zinc-blende GaSb [F-43m, no. 216], substitutional Si impurity at the Ga site, charge +1, no free-carrier scattering | HSE06 (partly with r2SCAN force constants) + T-matrix and Boltzmann transport (remark: the same calculation in r2SCAN missed its lab check on dopants that give free carriers; the defect's scattering is probably a little low) | critical defect concentration for a 10% drop in κL at room temperature: 6e+19 per cm³
GaInZnO4 [R3m, no. 160], V_O, ordered model, (3 Ga + 1 Zn)-coordinated O site, neutral, averaged over directions | HSE06 (partly with r2SCAN force constants) + T-matrix and Boltzmann transport (remark: the same calculation in r2SCAN missed its lab check; the real, disordered material conducts heat much less well; a lower structure may have been missed; this charge state may not be the stable one) | critical defect concentration for a 10% drop in κL at room temperature: 5.6e+19 per cm³
3C-SiC [F-43m], Cu on Si's site, neutral, 3 unpaired electrons | HSE06 (partly with r2SCAN force constants) + T-matrix and Boltzmann transport (remark: the same calculation in r2SCAN missed its lab check; leaves out scattering by the defect's spin or reorientation; may not be converged in the phonon mesh; from a small supercell, whose images affect the defect strongly) | critical defect concentration for a 10% drop in κL at room temperature: 2.8e+18 per cm³ | critical defect concentration for a 50% drop in κL at room temperature: 6.8e+19 per cm³
c-Si, substitutional Nb impurity, charge -1, 2 unpaired electrons, no free-carrier scattering | r2SCAN + T-matrix and Boltzmann transport (remark: this method missed its lab check on dopants that give free carriers; leaves out scattering by the defect's spin or reorientation) | critical defect concentration for a 10% drop in κL at room temperature: 2.9e+18 per cm³ | critical defect concentration for a 50% drop in κL at room temperature: 6.2e+19 per cm³